{"compound": "Ho5SiS5", "space_group": "C2/m", "system": "(001) surface", "method": "r2SCAN", "surface energy [J/m2]": 0.88}
{"compound": "LiNbO3-type ScFeO3", "method": "r²SCAN+U", "remark": "without scattering by spins", "lattice thermal conductivity along a at 300 K by the Boltzmann equation in r2SCAN+U [W/(m K)]": 12.26, "lattice thermal conductivity along b at 300 K by the Boltzmann equation in r2SCAN+U [W/(m K)]": 12.26, "lattice thermal conductivity along c at 300 K by the Boltzmann equation in r2SCAN+U [W/(m K)]": 12.10, "lattice thermal conductivity in its best direction at 300 K by the Boltzmann equation in r2SCAN+U [W/(m K)]": 12.26, "mean lattice thermal conductivity with one isotope of each element at 300 K by the Boltzmann equation in r2SCAN+U [W/(m K)]": 12.22}
{"compound": "triclinic Tl2Cu3Se6O18", "space_group": "No. 2", "method": "Boltzmann equation in r²SCAN+U", "remark": "without scattering by spins", "ratio of the best direction's lattice thermal conductivity to the worst's at 300 K by the Boltzmann equation in r2SCAN+U": 2.46, "lattice thermal conductivity in r2SCAN+U at 300 K in the worst direction [W/(m K)]": 0.85, "mean lattice thermal conductivity at 300 K by the Boltzmann equation in r2SCAN+U [W/(m K)]": 1.34}
{"compound": "orthorhombic SnGaZnSb3", "space_group": "No. 44", "method": "r²SCAN+rVV10", "shear modulus [GPa]": 28, "Young's modulus [GPa]": 71}
{"compound": "orthorhombic Ni2Co2MgY", "space_group": "No. 44", "method": "r2SCAN", "largest atomic moment [μB]": 1.63, "magnetisation [T]": 0.46, "size of the spin polarisation at Fermi level [%]": 14, "lead of parallel spins over the best other order [meV per magnetic atom]": 33}
{"compound": "Cd3Se2S", "space_group": "Cmc21", "method": "r2SCAN", "remark": "without LO-TO splitting", "top optical phonon [cm-1]": 273}
{"compound": "trigonal Al2TbSi2", "space_group": "No. 164", "system": "(10-13) face", "method": "r²SCAN+rVV10", "surface energy [J/m2]": 1.06}
{"compound": "Ti5GeSi2", "space_group": "Cmcm", "system": "(110) surface", "method": "r2SCAN", "surface energy [J/m2]": 2.14}
{"compound": "MgCuSn", "space_group": "F-43m", "method": "Eliashberg theory (on r²SCAN's linear response, with PBEsol's spin-orbit correction)", "Sommerfeld coefficient γ in r2SCAN, with any correction for spin-orbit coupling [mJ/(mol K²)]": 2.97, "superconducting temperature by anisotropic Eliashberg theory in r2SCAN, with any correction for spin-orbit coupling [K]": 0.0, "electron-phonon coupling λ in r2SCAN, with any correction for spin-orbit coupling": 0.28, "superconducting temperature by isotropic Eliashberg theory in r2SCAN, with any correction for spin-orbit coupling [K]": 0.0, "product of λ and the phonons' mean square energy [meV²]": 97.9, "logarithmic mean energy of the phonons that couple in r2SCAN, with any correction for spin-orbit coupling [meV]": 15.6}
{"compound": "MoCoB2", "space_group": "Pnma", "method": "r2SCAN", "shear modulus [GPa]": 167, "Young's modulus [GPa]": 424}
{"compound": "Sr3MgZn3", "space_group": "Imm2", "method": "r2SCAN", "bulk modulus [GPa]": 27}
{"compound": "Hf2O(AsO4)2", "space_group": "C2/m", "method": "DD-r²SCANH with spin-orbit coupling", "calculated band gap [eV]": 7.93}
{"compound": "monoclinic Bi3La4Se", "space_group": "No. 13", "method": "r²SCAN+rVV10", "bulk modulus [GPa]": 57}
{"compound": "hexagonal Co13Y3B2", "space_group": "No. 191", "method": "r2SCAN", "largest atomic moment [μB]": 1.92, "magnetisation [T]": 0.88, "size of the spin polarisation at Fermi level [%]": 67, "lead of parallel spins over the best other order [meV per magnetic atom]": 4}
{"compound": "monoclinic ThK3F7", "space_group": "No. 8", "method": "r2SCAN", "density [g/cm³]": 3.70, "energy above competing phases [meV/atom]": 31, "cohesive energy [eV/atom]": 5.00}
{"compound": "tetragonal ZrO2 (zirconia)", "space_group": "No. 137", "system": "(1 0 1) face", "method": "r²SCAN+rVV10", "surface energy [J/m2]": 1.45, "measured": "ZrO2 (tetragonal, P42/nmc): mean surface energy 0.9 J/m² (nanostructure, surface enthalpy, nanocrystalline samples, area from XRD crystallite size, oxide melt solution calorimetry)"}
{"compound": "orthorhombic In2Zn3Sr3", "space_group": "No. 63", "method": "r2SCAN", "density [g/cm³]": 5.14, "energy above competing phases [meV/atom]": 36, "cohesive energy [eV/atom]": 2.19, "states at Fermi level [per eV per atom]": 0.53}
{"compound": "melilite-type MnBa2Si2O7", "method": "r²SCAN+U", "volume [Å³/atom]": 15.7}
{"compound": "tetragonal BiHgLi2", "space_group": "No. 139", "system": "(2 1 3) face", "method": "r²SCAN+rVV10", "surface energy [J/m2]": 0.60}
{"compound": "Cu3Ga3Te4Se2", "space_group": "C2", "system": "(310) surface", "method": "r²SCAN+rVV10", "surface energy [J/m2]": 0.55}
{"compound": "cubic Ga16Ru7Zr6", "space_group": "No. 225", "method": "r2SCAN", "net moment [μB/atom]": 0.00}
{"compound": "tetragonal Co2Fe", "space_group": "No. 123", "method": "r2SCAN", "resistivity times mean free path [10⁻¹⁶ Ω m²]": 7.7, "resistivity times mean free path, along the best axis [10⁻¹⁶ Ω m²]": 7.4, "resistivity times mean free path, along the worst axis [10⁻¹⁶ Ω m²]": 8.6, "spin polarisation of the current, negative for the minority spin [%]": 70}
{"compound": "orthorhombic RhSc3Si3", "space_group": "No. 62", "method": "r2SCAN", "remark": "the magnetic order is undecided", "largest atomic moment [μB]": 0.06, "magnetisation [T]": 0.02, "size of the spin polarisation at Fermi level [%]": 18}
{"compound": "tetragonal Bi2O2S (bismuth oxysulfide)", "space_group": "No. 139", "system": "(1 0 3) face", "method": "r2SCAN", "surface energy [J/m2]": 0.44}